rhombohedral ZnSnO3 (R32), +1.2% isotropic strain within the (0001) plane by rigid-ion Morse (force field) → energy relative to the unstrained structure 3.080 meV atom⁻¹, average in-plane stress (tensile positive) 3.620 GPa
cubic TiSiO4 (F-43m), initial symmetry F-43m by PBE+U → bulk modulus B 107 GPa
monoclinic Cr2VAs2I2 (C2/m), +2.4% strain applied along the [001] axis by MACE-MPA-0 (machine-learned potential) → energy relative to the unstrained structure 1.256 meV atom⁻¹, uniaxial stress (tension positive) 0.632 GPa
monoclinic HfZrO4 (P2_1/c) by DFT-PBE → computed minimum vertical band gap 3.597 eV